{"formula": "WSTe", "sg": "P6̄m2", "case": "ordered, space group P3m1, 30% unlike pairs", "xc": "SevenNet-l3i5+D3(BJ) (machine-learned potential)", "E − E(P3̄m1 order, 10% unlike pairs) [meV per atom]": -13.88}